Relaxed structures from a DFT study of SiHMe3 adsorbed on hydroxylated β-Ga2O3(010), with 5.8 terminal OH and 5.8 bridging OH per nm²

They can include metastable forms and reference structures, such as a clean host or a free molecule. Learned potentials proposed many of the starting structures, and made any amorphous part.

A slab (C3Ga48H42O88Si), relaxed in r2SCAN+rVV10 with the first 64 atoms held:
182
Lattice="11.595 0 0 -2.9132 11.8541 0 0 0 33" pbc="T T F"
H 0.086 2.013 5
H 5.877 2.017 5.003
H 3.481 5.823 5.08
H 9.279 5.826 5.08
H 0.776 6.104 5.14
H 6.575 6.106 5.142
H 3.143 9.469 5.338
H 8.938 9.467 5.337
O 2.661 6.245 5.365
O 8.458 6.245 5.366
O -0.102 5.953 5.536
O 5.697 5.956 5.538
O 2.764 10.25 5.752
O 8.56 10.249 5.751
O -0.211 1.915 5.909
O 5.583 1.913 5.912
H -0.789 7.461 6.334
H 5.008 7.463 6.335
H 4.661 0.448 6.402
H 10.461 0.448 6.402
H -1.98 11.414 6.382
H 3.818 11.414 6.382
H 4.384 3.201 6.571
H 10.173 3.206 6.567
Ga 0.117 4.928 7.009
Ga 5.914 4.929 7.009
Ga 2.827 6.977 6.999
Ga 8.624 6.977 7
O 1.466 0.061 7.066
O 7.263 0.061 7.067
O -1.32 7.886 7.054
O 4.476 7.888 7.054
O 1.3 11.826 7.138
O 7.098 11.827 7.137
O 1.547 3.789 7.156
O 7.344 3.789 7.156
O 4.306 3.982 7.152
O 10.102 3.982 7.155
O 1.374 8.075 7.207
O 7.172 8.075 7.207
Ga 1.709 9.922 7.244
Ga 7.506 9.922 7.244
Ga 1.116 1.959 7.26
Ga 6.912 1.959 7.261
Ga 2.921 4.041 8.534
Ga 8.717 4.042 8.535
Ga 4.236 1.048 8.644
Ga 10.034 1.049 8.644
O 2.686 2.036 8.598
O 8.483 2.036 8.598
O 0.06 5.902 8.586
O 5.857 5.903 8.587
O 2.857 5.961 8.554
O 8.654 5.961 8.554
Ga -0.029 7.827 8.558
Ga 5.768 7.827 8.558
O 0.17 9.835 8.603
O 5.967 9.835 8.604
Ga -1.381 10.825 8.586
Ga 4.416 10.825 8.587
O 2.834 9.941 8.747
O 8.632 9.941 8.747
O 0.025 1.931 8.768
O 5.823 1.93 8.769
O -1.291 7.876 10.042
O 4.506 7.886 10.039
O 1.543 3.848 10.133
O 7.338 3.85 10.135
O 4.149 3.979 10.051
O 9.947 3.982 10.052
Ga -0.034 4.842 10.076
Ga 5.761 4.84 10.072
Ga 2.901 7.004 10.071
Ga 8.694 7.004 10.068
O 1.33 8.009 10.14
O 7.127 8.016 10.137
O 4.276 0.044 10.186
O 10.073 0.051 10.189
Ga 1.329 1.872 10.215
Ga 7.127 1.872 10.221
Ga 1.549 9.988 10.214
Ga 7.344 9.994 10.209
O -1.401 11.815 10.154
O 4.393 11.816 10.156
Ga 2.987 4.048 11.572
Ga 8.782 4.046 11.569
O 0.047 5.89 11.59
O 5.839 5.904 11.572
O 2.818 5.966 11.59
O 8.608 5.963 11.585
Ga -0.124 7.807 11.567
Ga 5.671 7.824 11.566
O 0.096 9.789 11.647
O 5.888 9.813 11.644
Ga 4.359 1.059 11.729
Ga 10.148 1.067 11.732
O 0.17 1.93 11.743
O 5.97 1.924 11.745
O 2.78 2.054 11.652
O 8.572 2.064 11.656
O 2.706 9.934 11.749
O 8.503 9.944 11.741
Ga -1.473 10.8 11.7
Ga 4.314 10.814 11.711
O 4.275 4.009 13.022
O 10.073 4.005 13.021
O -1.412 7.853 13.018
O 4.377 7.867 13.017
Ga 0.079 4.864 13.11
Ga 5.862 4.894 13.093
Ga 2.805 6.957 13.135
Ga 8.587 6.982 13.113
O 7.032 7.965 13.141
O 4.271 0.02 13.246
Ga 1.437 1.887 13.223
O 1.65 3.911 13.158
O 7.421 3.912 13.182
O 1.244 7.937 13.179
Ga 1.445 9.95 13.239
Ga 7.235 9.973 13.223
O -1.418 11.815 13.245
O 10.081 0.051 13.266
Ga 7.214 1.898 13.262
O 4.367 11.829 13.259
Ga 8.98 4.017 14.534
Ga -0.299 7.833 14.531
Ga 5.494 7.863 14.526
O 0.063 2.033 14.637
O 2.788 2.144 14.622
O 8.601 2.167 14.616
Ga 3.178 3.997 14.555
O 0.082 5.923 14.635
O 8.617 5.933 14.648
O 5.899 5.978 14.599
O 0.042 9.688 14.599
O 5.847 9.706 14.591
O 5.841 1.939 14.664
O 2.867 5.905 14.678
O 8.541 9.875 14.73
Ga 4.223 1.015 14.806
Ga 10.047 1.071 14.822
O 2.747 9.909 14.754
Ga -1.406 10.796 14.791
Ga 4.403 10.816 14.81
H 5.712 2.767 15.176
H -0.416 5.439 15.341
H 5.456 5.473 15.322
H 9.156 6.433 15.325
H 3.396 6.417 15.359
H 8.003 10.291 15.442
H 0.536 2.111 15.476
H 2.209 10.319 15.473
O 4.618 4.03 15.799
O 10.112 4.156 16.015
O -1.365 7.53 16.028
O 4.442 7.542 16.03
O 10.283 0.036 16.289
H 1.805 3.972 16.311
O 1.478 11.852 16.291
H -1.777 8.323 16.384
H 4.039 8.329 16.408
O 4.606 11.548 16.441
O -1.348 11.63 16.391
H 6.743 0.2 16.708
H 4.371 3.947 16.724
H 0.601 11.703 16.681
H 6.492 11.738 16.684
H -2.251 11.773 16.712
H 9.677 4.548 16.779
H -0.04 6.013 17.613
H -0.485 2.683 17.727
Si 1.563 4.092 17.799
H 1.627 6.547 17.783
H 0.952 1.734 18.145
C 0.902 5.801 18.122
C 0.445 2.69 18.298
H 3.7 2.948 18.435
H 3.89 4.724 18.506
C 3.204 3.891 18.683
H 0.751 5.953 19.194
H 0.195 2.763 19.36
H 3.018 3.868 19.761

A slab (C3Ga48H42O88Si), relaxed in r2SCAN+rVV10 with the first 64 atoms held:
182
Lattice="11.595 0 0 -2.9132 11.8541 0 0 0 33" pbc="T T F"
H 0.086 2.013 5
H 5.877 2.017 5.003
H 3.481 5.823 5.08
H 9.279 5.826 5.08
H 0.776 6.104 5.14
H 6.575 6.106 5.142
H 3.143 9.469 5.338
H 8.938 9.467 5.337
O 2.661 6.245 5.365
O 8.458 6.245 5.366
O -0.102 5.953 5.536
O 5.697 5.956 5.538
O 2.764 10.25 5.752
O 8.56 10.249 5.751
O -0.211 1.915 5.909
O 5.583 1.913 5.912
H -0.789 7.461 6.334
H 5.008 7.463 6.335
H 4.661 0.448 6.402
H 10.461 0.448 6.402
H -1.98 11.414 6.382
H 3.818 11.414 6.382
H 4.384 3.201 6.571
H 10.173 3.206 6.567
Ga 0.117 4.928 7.009
Ga 5.914 4.929 7.009
Ga 2.827 6.977 6.999
Ga 8.624 6.977 7
O 1.466 0.061 7.066
O 7.263 0.061 7.067
O -1.32 7.886 7.054
O 4.476 7.888 7.054
O 1.3 11.826 7.138
O 7.098 11.827 7.137
O 1.547 3.789 7.156
O 7.344 3.789 7.156
O 4.306 3.982 7.152
O 10.102 3.982 7.155
O 1.374 8.075 7.207
O 7.172 8.075 7.207
Ga 1.709 9.922 7.244
Ga 7.506 9.922 7.244
Ga 1.116 1.959 7.26
Ga 6.912 1.959 7.261
Ga 2.921 4.041 8.534
Ga 8.717 4.042 8.535
Ga 4.236 1.048 8.644
Ga 10.034 1.049 8.644
O 2.686 2.036 8.598
O 8.483 2.036 8.598
O 0.06 5.902 8.586
O 5.857 5.903 8.587
O 2.857 5.961 8.554
O 8.654 5.961 8.554
Ga -0.029 7.827 8.558
Ga 5.768 7.827 8.558
O 0.17 9.835 8.603
O 5.967 9.835 8.604
Ga -1.381 10.825 8.586
Ga 4.416 10.825 8.587
O 2.834 9.941 8.747
O 8.632 9.941 8.747
O 0.025 1.931 8.768
O 5.823 1.93 8.769
O -1.292 7.885 10.039
O 4.506 7.877 10.042
O 1.541 3.849 10.135
O 7.34 3.849 10.133
O 4.15 3.982 10.052
O 9.946 3.98 10.052
Ga -0.036 4.84 10.071
Ga 5.763 4.842 10.076
Ga 2.896 7.004 10.068
Ga 8.699 7.004 10.071
O 1.329 8.016 10.137
O 7.128 8.009 10.14
O 10.074 0.044 10.186
O 4.276 0.051 10.189
Ga 1.329 1.872 10.221
Ga 7.127 1.872 10.215
Ga 1.546 9.994 10.21
Ga 7.347 9.988 10.214
O -1.405 11.816 10.155
O 4.396 11.815 10.155
Ga 2.984 4.046 11.568
Ga 8.785 4.048 11.573
O 0.041 5.904 11.572
O 5.845 5.89 11.59
O 2.811 5.963 11.585
O 8.616 5.966 11.59
Ga -0.127 7.824 11.565
Ga 5.674 7.807 11.567
O 0.09 9.813 11.644
O 5.893 9.789 11.648
Ga 4.351 1.067 11.732
Ga 10.156 1.059 11.729
O 0.173 1.924 11.745
O 5.968 1.929 11.743
O 2.775 2.063 11.656
O 8.577 2.054 11.652
O 2.705 9.944 11.741
O 8.504 9.934 11.748
Ga -1.484 10.814 11.71
Ga 4.325 10.8 11.701
O 4.275 4.005 13.021
O 10.073 4.009 13.022
O -1.421 7.866 13.017
O 4.386 7.853 13.018
Ga 0.065 4.893 13.093
Ga 5.876 4.863 13.11
Ga 2.79 6.982 13.113
Ga 8.602 6.957 13.135
O 1.234 7.964 13.141
O 10.069 0.02 13.246
Ga 7.235 1.887 13.223
O 1.623 3.912 13.182
O 7.448 3.911 13.158
O 7.041 7.937 13.179
Ga 7.243 9.949 13.238
Ga 1.438 9.973 13.223
O 4.379 11.815 13.245
O 4.284 0.051 13.265
Ga 1.417 1.898 13.261
O -1.43 11.829 13.259
Ga 3.183 4.017 14.533
Ga 5.499 7.832 14.531
Ga -0.303 7.862 14.526
O 5.859 2.033 14.636
O 8.585 2.144 14.622
O 2.803 2.167 14.616
Ga 8.975 3.997 14.555
O 2.82 5.933 14.648
O 5.88 5.923 14.635
O 0.102 5.978 14.598
O 0.05 9.706 14.591
O 5.84 9.688 14.598
O 0.044 1.939 14.663
O 8.665 5.905 14.679
O 2.743 9.874 14.73
Ga 10.02 1.015 14.806
Ga 4.249 1.071 14.822
O 8.544 9.909 14.754
Ga -1.394 10.816 14.809
Ga 4.392 10.795 14.791
H -0.086 2.767 15.176
H 5.381 5.439 15.34
H -0.341 5.472 15.322
H 3.359 6.432 15.325
H 9.194 6.417 15.359
H 2.205 10.29 15.442
H 6.329 2.124 15.476
H 8.007 10.319 15.473
O 10.416 4.03 15.799
O 4.316 4.154 16.014
O -1.355 7.542 16.029
O 4.435 7.529 16.029
O 4.486 0.037 16.289
H 7.597 3.969 16.308
O 7.275 11.853 16.291
H -1.758 8.329 16.407
H 4.026 8.322 16.389
O -1.192 11.547 16.44
O 4.451 11.626 16.393
H 0.946 0.201 16.707
H 10.169 3.948 16.724
H 0.694 11.737 16.684
H 6.399 11.704 16.681
H 3.548 11.774 16.712
H 3.881 4.541 16.779
H 5.756 6.005 17.613
H 5.309 2.672 17.72
Si 7.357 4.083 17.797
H 7.421 6.538 17.79
H 6.747 1.725 18.144
C 6.695 5.792 18.124
C 6.238 2.681 18.293
H 9.494 2.936 18.424
H 9.684 4.712 18.506
C 8.998 3.877 18.679
H 6.542 5.94 19.197
H 5.985 2.756 19.354
H 8.813 3.849 19.757

A slab (C3Ga48H42O88Si), relaxed in r2SCAN+rVV10 with the first 64 atoms held:
182
Lattice="11.595 0 0 -2.9132 11.8541 0 0 0 33" pbc="T T F"
H 0.086 2.013 5
H 5.877 2.017 5.003
H 3.481 5.823 5.08
H 9.279 5.826 5.08
H 0.776 6.104 5.14
H 6.575 6.106 5.142
H 3.143 9.469 5.338
H 8.938 9.467 5.337
O 2.661 6.245 5.365
O 8.458 6.245 5.366
O -0.102 5.953 5.536
O 5.697 5.956 5.538
O 2.764 10.25 5.752
O 8.56 10.249 5.751
O -0.211 1.915 5.909
O 5.583 1.913 5.912
H -0.789 7.461 6.334
H 5.008 7.463 6.335
H 4.661 0.448 6.402
H 10.461 0.448 6.402
H -1.98 11.414 6.382
H 3.818 11.414 6.382
H 4.384 3.201 6.571
H 10.173 3.206 6.567
Ga 0.117 4.928 7.009
Ga 5.914 4.929 7.009
Ga 2.827 6.977 6.999
Ga 8.624 6.977 7
O 1.466 0.061 7.066
O 7.263 0.061 7.067
O -1.32 7.886 7.054
O 4.476 7.888 7.054
O 1.3 11.826 7.138
O 7.098 11.827 7.137
O 1.547 3.789 7.156
O 7.344 3.789 7.156
O 4.306 3.982 7.152
O 10.102 3.982 7.155
O 1.374 8.075 7.207
O 7.172 8.075 7.207
Ga 1.709 9.922 7.244
Ga 7.506 9.922 7.244
Ga 1.116 1.959 7.26
Ga 6.912 1.959 7.261
Ga 2.921 4.041 8.534
Ga 8.717 4.042 8.535
Ga 4.236 1.048 8.644
Ga 10.034 1.049 8.644
O 2.686 2.036 8.598
O 8.483 2.036 8.598
O 0.06 5.902 8.586
O 5.857 5.903 8.587
O 2.857 5.961 8.554
O 8.654 5.961 8.554
Ga -0.029 7.827 8.558
Ga 5.768 7.827 8.558
O 0.17 9.835 8.603
O 5.967 9.835 8.604
Ga -1.381 10.825 8.586
Ga 4.416 10.825 8.587
O 2.834 9.941 8.747
O 8.632 9.941 8.747
O 0.025 1.931 8.768
O 5.823 1.93 8.769
O 9.947 3.979 10.049
O -1.293 7.879 10.04
O 4.505 7.882 10.04
O 1.542 3.847 10.136
O 7.338 3.848 10.133
O 4.149 3.979 10.051
Ga -0.034 4.837 10.069
Ga 5.76 4.838 10.069
Ga 2.899 7.002 10.073
Ga 8.694 7.003 10.071
O 1.329 8.011 10.139
O 7.128 8.016 10.138
O 4.276 0.046 10.187
O 10.073 0.051 10.19
Ga 1.33 1.87 10.219
Ga 7.127 1.869 10.22
Ga 1.549 9.99 10.212
Ga 7.347 9.995 10.212
O -1.4 11.814 10.157
O 4.394 11.814 10.157
Ga 2.987 4.043 11.573
Ga 8.778 4.044 11.561
O 0.047 5.898 11.573
O 5.841 5.903 11.569
O 2.814 5.962 11.592
O 8.609 5.961 11.589
Ga -0.127 7.814 11.563
Ga 5.672 7.822 11.565
O 0.092 9.794 11.648
O 5.889 9.806 11.646
Ga 4.355 1.061 11.73
Ga 10.152 1.068 11.734
O 0.176 1.922 11.745
O 5.968 1.924 11.742
O 2.778 2.057 11.657
O 8.573 2.061 11.658
O 2.708 9.933 11.745
O 8.505 9.945 11.744
Ga -1.475 10.81 11.71
Ga 4.317 10.811 11.711
O 4.276 4.014 13.02
O 10.081 4.009 13.005
O -1.414 7.845 13.019
O 4.382 7.858 13.019
Ga 0.08 4.882 13.091
Ga 5.865 4.894 13.09
Ga 2.805 6.957 13.137
Ga 8.592 6.965 13.129
O 4.269 0.019 13.244
O 1.639 3.909 13.175
O 7.424 3.911 13.173
O 1.245 7.939 13.168
O 7.041 7.955 13.152
Ga 1.445 9.95 13.231
Ga 7.24 9.965 13.228
O 10.07 0.041 13.26
Ga 1.428 1.892 13.251
Ga 7.204 1.894 13.259
O -1.43 11.822 13.263
O 4.363 11.825 13.261
Ga 8.99 4 14.512
Ga -0.297 7.842 14.527
Ga 5.5 7.856 14.528
O 0.032 1.978 14.632
O 2.799 2.149 14.62
O 8.579 2.165 14.627
Ga 3.188 3.996 14.556
O 0.101 5.94 14.617
O 5.915 5.972 14.599
O 0.043 9.69 14.589
O 5.844 9.7 14.588
O 5.833 1.944 14.654
O 2.874 5.905 14.681
O 8.645 5.901 14.668
O 2.742 9.893 14.746
O 8.538 9.882 14.735
Ga 4.222 1.01 14.808
Ga 10.014 1.042 14.822
Ga -1.405 10.795 14.806
Ga 4.395 10.804 14.808
H 5.712 2.766 15.177
H 0.088 2.689 15.288
H -0.371 5.456 15.335
H 5.47 5.465 15.322
H 9.179 6.405 15.348
H 3.405 6.416 15.361
H 2.207 10.304 15.465
H 8.005 10.292 15.454
O 4.625 4.035 15.803
O 10.255 4.064 15.913
O -1.355 7.524 16.024
O 4.455 7.532 16.034
O 10.245 0.021 16.294
H 1.79 3.987 16.326
O 1.497 11.848 16.29
H -1.752 8.312 16.407
H 4.059 8.32 16.419
O -1.29 11.523 16.448
O 4.568 11.529 16.445
H 0.763 0.018 16.718
H 6.677 0.132 16.717
H 4.378 3.97 16.729
H 0.617 11.69 16.675
H 6.454 11.71 16.685
H 9.886 4.161 16.794
H -0.183 5.888 17.655
H -0.348 2.446 17.758
Si 1.558 4.079 17.817
H 1.437 6.532 17.844
H 1.177 1.688 18.206
C 0.768 5.729 18.164
C 0.568 2.587 18.332
H 3.764 3.087 18.476
H 3.85 4.873 18.46
C 3.217 4.011 18.687
H 0.604 5.849 19.239
H 0.298 2.657 19.39
H 3.043 4.027 19.767

A slab (C3Ga48H42O88Si), relaxed in r2SCAN+rVV10 with the first 64 atoms held:
182
Lattice="11.595 0 0 -2.9132 11.8541 0 0 0 33" pbc="T T F"
H 0.086 2.013 5
H 5.877 2.017 5.003
H 3.481 5.823 5.08
H 9.279 5.826 5.08
H 0.776 6.104 5.14
H 6.575 6.106 5.142
H 3.143 9.469 5.338
H 8.938 9.467 5.337
O 2.661 6.245 5.365
O 8.458 6.245 5.366
O -0.102 5.953 5.536
O 5.697 5.956 5.538
O 2.764 10.25 5.752
O 8.56 10.249 5.751
O -0.211 1.915 5.909
O 5.583 1.913 5.912
H -0.789 7.461 6.334
H 5.008 7.463 6.335
H 4.661 0.448 6.402
H 10.461 0.448 6.402
H -1.98 11.414 6.382
H 3.818 11.414 6.382
H 4.384 3.201 6.571
H 10.173 3.206 6.567
Ga 0.117 4.928 7.009
Ga 5.914 4.929 7.009
Ga 2.827 6.977 6.999
Ga 8.624 6.977 7
O 1.466 0.061 7.066
O 7.263 0.061 7.067
O -1.32 7.886 7.054
O 4.476 7.888 7.054
O 1.3 11.826 7.138
O 7.098 11.827 7.137
O 1.547 3.789 7.156
O 7.344 3.789 7.156
O 4.306 3.982 7.152
O 10.102 3.982 7.155
O 1.374 8.075 7.207
O 7.172 8.075 7.207
Ga 1.709 9.922 7.244
Ga 7.506 9.922 7.244
Ga 1.116 1.959 7.26
Ga 6.912 1.959 7.261
Ga 2.921 4.041 8.534
Ga 8.717 4.042 8.535
Ga 4.236 1.048 8.644
Ga 10.034 1.049 8.644
O 2.686 2.036 8.598
O 8.483 2.036 8.598
O 0.06 5.902 8.586
O 5.857 5.903 8.587
O 2.857 5.961 8.554
O 8.654 5.961 8.554
Ga -0.029 7.827 8.558
Ga 5.768 7.827 8.558
O 0.17 9.835 8.603
O 5.967 9.835 8.604
Ga -1.381 10.825 8.586
Ga 4.416 10.825 8.587
O 2.834 9.941 8.747
O 8.632 9.941 8.747
O 0.025 1.931 8.768
O 5.823 1.93 8.769
O 9.947 3.979 10.046
O -1.293 7.879 10.04
O 4.504 7.881 10.04
O 1.542 3.847 10.136
O 7.338 3.848 10.132
O 4.148 3.978 10.052
Ga -0.034 4.837 10.069
Ga 5.76 4.838 10.069
Ga 2.898 7.001 10.074
Ga 8.694 7.003 10.072
O 1.329 8.012 10.139
O 7.128 8.015 10.138
O 4.276 0.046 10.187
O 10.073 0.05 10.189
Ga 1.329 1.87 10.22
Ga 7.127 1.868 10.22
Ga 1.549 9.99 10.212
Ga 7.347 9.994 10.211
O -1.4 11.814 10.157
O 4.394 11.814 10.157
Ga 2.986 4.042 11.574
Ga 8.778 4.044 11.557
O 0.047 5.899 11.571
O 5.841 5.901 11.569
O 2.814 5.961 11.594
O 8.609 5.962 11.591
Ga -0.126 7.816 11.565
Ga 5.672 7.819 11.563
O 0.092 9.796 11.648
O 5.89 9.803 11.646
Ga 4.353 1.063 11.73
Ga 10.151 1.067 11.733
O 0.175 1.921 11.745
O 5.967 1.925 11.742
O 2.777 2.058 11.659
O 8.572 2.06 11.657
O 2.709 9.933 11.743
O 8.507 9.943 11.743
Ga -1.475 10.813 11.712
Ga 4.318 10.809 11.711
O 4.273 4.015 13.025
O 10.081 4.007 12.997
O -1.411 7.846 13.023
O 4.385 7.854 13.02
Ga 0.077 4.885 13.089
Ga 5.864 4.892 13.089
Ga 2.806 6.958 13.139
Ga 8.596 6.963 13.133
O 4.269 0.02 13.243
O 1.635 3.908 13.179
O 7.424 3.91 13.172
O 1.247 7.941 13.165
O 7.044 7.952 13.152
Ga 1.446 9.951 13.229
Ga 7.242 9.963 13.225
O 10.067 0.036 13.256
Ga 1.419 1.893 13.258
Ga 7.204 1.892 13.258
O -1.433 11.823 13.266
O 4.36 11.823 13.261
Ga 8.986 3.995 14.502
Ga -0.292 7.844 14.531
Ga 5.507 7.855 14.526
O 0.03 1.972 14.641
O 2.798 2.15 14.625
O 8.577 2.159 14.626
Ga 3.179 3.997 14.557
O 0.106 5.944 14.611
O 5.919 5.968 14.599
O 0.045 9.693 14.588
O 5.847 9.7 14.586
O 5.829 1.95 14.652
O 2.871 5.904 14.684
O 8.652 5.898 14.671
O 2.745 9.886 14.74
O 8.54 9.878 14.733
Ga 4.219 1.01 14.807
Ga 10.014 1.035 14.818
Ga -1.404 10.794 14.808
Ga 4.395 10.798 14.806
H -0.007 2.75 15.226
H 5.718 2.767 15.181
H -0.352 5.46 15.338
H 5.469 5.469 15.324
H 3.402 6.412 15.364
H 9.19 6.389 15.356
H 2.21 10.299 15.459
H 8.006 10.279 15.455
O 4.605 4.049 15.822
O 10.289 4.048 15.86
O -1.323 7.517 16.041
O 4.47 7.529 16.034
O 10.241 0.024 16.299
H 1.636 3.976 16.345
O 1.512 11.833 16.278
H -1.708 8.302 16.442
H 4.084 8.312 16.438
O 4.565 11.522 16.444
O -1.293 11.522 16.451
H 0.758 0.015 16.717
H 6.666 0.11 16.72
H 4.369 3.98 16.749
H 0.64 11.674 16.678
H 6.45 11.708 16.685
H 9.982 3.979 16.767
Si 1.795 3.982 17.847
H 3.538 5.801 17.834
H 2.352 1.587 17.924
H 3.848 2.492 17.985
H 1.909 6.433 18.01
C 2.812 2.492 18.331
H -0.41 2.934 18.327
C 2.572 5.616 18.308
H -0.503 4.713 18.437
C 0.114 3.837 18.648
H 2.835 2.401 19.42
H 2.71 5.68 19.391
H 0.237 3.776 19.733
